Computed values

At the GGA-PBEsol level, NiZnP (space group No. 129) shows an intrinsic resistivity at 300 K of 18.0 μΩ cm.